Calculated properties

Compound  Space group  System  Theory  Remark  Result
dissociation of adsorbed CH3CH2I into adsorbed CH3CHI and H on (CH3)3CN-precovered Mo(110) (2.9 (CH3)3CN per nm²)  -  lateral cell area: 1.75 nm²  RPBE//rev-vdW-DF2  not checked against measurements  reaction energy at infinite separation of the adsorbed species 1.46 eV
BaZrO3  Pm-3m, no. 221  cubic perovskite, [100] uniaxial-stress tensile loading, transverse and shear stresses relaxed  GGA-PBEsol  past the first instability in r2SCAN  true tensile stress σ at ε = 20% 21.9 GPa; true tensile stress σ at ε = 22.5% 21.9 GPa; true tensile stress σ at ε = 25% 21.8 GPa; true tensile stress σ at ε = 27.5% 21.4 GPa
gaseous Re(OMe)  -  name: methoxorhenium  binary-encounter-Bethe (BEB) theory on G0W0 levels//ωB97X-D3(BJ)  not checked against measurements  total electron-impact ionization cross section Q_ion(50 eV) 11.6 Å²; total electron-impact ionization cross section Q_ion(70 eV) 12.0 Å²; total electron-impact ionization cross section Q_ion(100 eV) 11.5 Å²; total electron-impact ionization cross section Q_ion(200 eV) 9.05 Å²; total electron-impact ionization cross section Q_ion(500 eV) 5.33 Å²; total electron-impact ionization cross section Q_ion(1000 eV) 3.23 Å²
aqueous oxidation of the Si-Si bond of Si(OH)3-SiH2BH3⁻ (a cluster model of boron-doped silicon) by peracetic acid  -  alternative to the lowest reaction path found, via single-step oxidation, 3 extra explicit waters, c(etchant) = 1 mol/L  ωB97M-V/C-PCM//B3LYP-D4  this method missed its lab check  ΔG‡ at 25 °C (maximum rise in G from the reactants or any prior minimum) 102.4 kJ mol⁻¹
HfSiO4  I41/amd, no. 141  La substitutional on Hf complexed with a Ti substitutional on Hf, charge +1, spin 1, about C1 symmetry, nucleus: Si with 4 O at 1.60 to 1.64 Å, 1.64 Å from the atom with the most spin  r2SCAN on HSE06 geometries  the isotropic part lacks core polarization  isotropic part of the ²⁹Si hyperfine tensor 13.0 MHz; silicon-29 dipolar hyperfine coupling constant (A∥ − A_iso)/2 -0.45 MHz
amorphous oxide of In and Ga in the atomic ratio 3:1  -  O atom (bonded to 1 In and 2 Ga at 1.84 to 2.17 Å), defect-free quenched configuration #7  LAK on r2SCAN geometries  such values missed their lab check; a learned potential made the glass  C_Q (e²qQ/h) of ¹⁷O 5.37 MHz
gaseous RhCp(CO)(thf)  -  name: carbonyl(cyclopentadienyl)(tetrahydrofuran)rhodium  binary-encounter-Bethe (BEB) theory on Hartree-Fock orbitals with an ωB97M-V threshold  not checked against measurements  total electron-impact ionization cross section Q_ion(50 eV) 28.3 Å²; total electron-impact ionization cross section Q_ion(70 eV) 30.4 Å²; total electron-impact ionization cross section Q_ion(100 eV) 30.1 Å²; total electron-impact ionization cross section Q_ion(200 eV) 24.5 Å²; total electron-impact ionization cross section Q_ion(500 eV) 14.7 Å²; total electron-impact ionization cross section Q_ion(1000 eV) 8.99 Å²
hydroxyl-terminated α-Al2O3(0001) at a bridging OH coverage of 15.3 nm⁻²  -  F atom (in HF, which has no bond to the surface; bonded to H; accepting an H bond from O, donating an H bond to O) of reacted atomic F (turned into HF (with H from the slab, with no bond to the surface)), surface coverage 0.73 nm⁻²  r2SCAN ΔSCF on r2SCAN+rVV10 geometries  its lab check passed, but had no case like this; other products may be lower  F 1s binding energy (referenced to the vacuum level of the adsorbate-free surface, calibrated to one measured line) 689.69 eV